DFT results

compound  case  functional  remark  energy required for removal at the least strongly held site found, any ligands being taken from the surface [eV]
Si(111), with one H on each top Si atom, after adsorbing 1.7 HF per nm²  removal of one surface atom as SiHF2(g), 1.15 nm² cell  r2SCAN+rVV10  not checked against measurements; a rebuilt layer, which a real surface needn't reach; an upper bound  3.09